N1 Nb1 (P6̄m2, no. 187), dissolved Ir, chemical-potential range limited by precipitation of the pure elements or by vacancies forming spontaneously, without other compounds as competing phases by optB86b-vdW on r2SCAN geometries (remark: the same calculation in r2SCAN missed its lab check) => equilibrium E_a for Nb-vacancy-assisted diffusion from the ground-state site, Nb-rich 5.73 eV, Nb-rich equilibrium activation enthalpy of diffusion via V_N, with its most stable site as the zero of energy 6.38 eV, N-rich equilibrium activation enthalpy of diffusion via V_Nb, with its most stable site as the zero of energy 3.06 eV, equilibrium E_a for N-vacancy-assisted diffusion from the ground-state site, N-rich 14.39 eV
initially bare Si(100), with buckled dimers (p(2×2)), after adding 13.5 F per nm², one impact of a neutral 25 eV H atom, incident along the normal, aimed at a point 0.1 Å from the highest Si atom, on a line that passes 1.30 Å from F 0.8 Å above the top and 1.50 Å from F 0.6 Å above the top, slab at 0 K by r2SCAN molecular dynamics (remark: not checked against measurements; the pseudopotentials make the closest collision's repulsion too low; one trajectory, not a mean) => final kinetic energy of the scattered H atom 21.88 eV, E_f/E_i of the scattered H 87.5 %, outgoing angle of the reflected hydrogen atom with respect to the surface normal 11 degrees, scattering angle of reflected H relative to the incident direction 169 degrees